orthorhombic diarsenic tritelluride (Pnma)
functional: LDA
remark: doubtful: the gap is so narrow that the bands may be inverted
directionally averaged hole effective mass (harmonic mean): 0.189 m_0
measured: As2Te3 (monoclinic, P21/c): hole mass = 0.5 m_e (density-of-states)

ethylene glycol (C2H6O2)
functional: rVV10
directionally averaged hole effective mass (harmonic mean): 4.403 m_0

orthorhombic strontium hafnium oxide (Cmcm), ε_[100] = +2%, uniaxial
functional: PBEsol
directionally averaged hole effective mass (harmonic mean): 2.365 m_0
elastic strain energy: 1.834 meV atom⁻¹
σ_uniaxial (tensile > 0): 1.569 GPa

monoclinic KSnH (P21/m)
functional: BEEF-vdW
directionally averaged hole effective mass (harmonic mean): 0.329 m_0
shear modulus (VRH average): 8.62 GPa
E_Hill: 21.57 GPa
Hill-averaged Poisson ratio: 0.251
aggregate compressional wave velocity VP: 2.949 km/s

rhombohedral GeBi2Te4 (R-3m), -1% biaxial strain parallel to (10-10)
functional: LDA
directionally averaged hole effective mass (harmonic mean): 0.125 m_0

tetragonal Tl2HfBr5I (I4mm)
functional: LDA
directionally averaged hole effective mass (harmonic mean): 0.767 m_0

Be2BO3H (R-3c)
functional: r2SCAN+rVV10
directionally averaged hole effective mass (harmonic mean): 1.450 m_0

triclinic C17H15AsO4 (P1)
functional: rVV10
remark: doubtful: the cell isn't fully relaxed
directionally averaged hole effective mass (harmonic mean): 3.688 m_0